Simulation summary

Calculations on K2NiF4-type AgCs2F4 (100) (space group I4/mmm) (film thickness 11.1 Å) with r²SCAN yield an electron work function of 5.02 eV.
With MACE-MPA-0 (machine-learned potential), we obtain for the (10-11) surface of HfFe6Sn6 (space group P6/mmm) (12.2 Å film) (remark: not the ground state) a surface formation energy of 0.99 J m⁻².
Calculations on a (0001)-oriented slab of Co (approximately 10 Å thick, with Rh on the outermost Co sites) with HISS yield a magnetic moment of 1.34 μB per atom.
Calculations on an isolated sheet of ordered Hf0.75Ti0.25S2 (space group R-3m) (1 monolayer) with rVV10 yield a cleavage energy of 0.35 J m⁻².
Calculations on P_Ti in Ti2CaO4 (space group Cmcm) (8.33% P doping) with r²SCAN yield an a-axis length of 3.096 Å, a lattice parameter b of 9.718 Å, a c of 10.08 Å, an avg. dopant–NN distance (6 neighbors) of 2.093 Å and a relative variation of the volume per atom of 1.407 %.
With GGA-PBEsol, we obtain for Ni3Co2Fe3 (space group P3m1) an a-axis length of 2.461 Å and a c of 16.18 Å.
Calculations on a (100)-oriented slab of Ir2TaScCa (thickness ≈ 9 Å) with LDA yield a density of states within about 0.2 eV of the Fermi energy of 0.802 states/eV per atom.
With r²SCAN, we obtain for FeMn3 (10-11) (space group P6_3/mmc) (film thickness 11.5 Å) an electron work function of 4.60 eV.
With HSE, we obtain for SrSe3 (space group P-421m) a heat of formation of -1.07 eV atom⁻¹.
With PET-OMAD-S (machine-learned potential), we obtain for Cd4SnGe3As8 (space group I-4m2) a heat of formation of -0.02 eV atom⁻¹.
With r²SCAN, we obtain for Ag_Ni (14-fold site) in Al4Ni5Sc (space group P4/mmm) (1/20 substitution) a density of states within about 0.4 eV of the Fermi energy of 0.468 states/eV per atom.
Calculations on a neutral H interstitial in IrSn4 (space group C2/m) (30-atom cell) with r²SCAN yield a density of states within about 0.4 eV of the Fermi energy of 0.318 states/eV per atom.